Computed values

Crystal; Symmetry; System; Theory; Remark; Change in the ideal shear strength from the pure host's [%]
InP; F-43m, no. 216; ordered Be-for-In substitution (1 per 8 In sites), In7BeP8 (F-43m), uncharged cell, pure shear stress on (111) along [11-2], other stresses zero; RPBE; "not checked against measurements; earlier instabilities weren't tested"; 3.2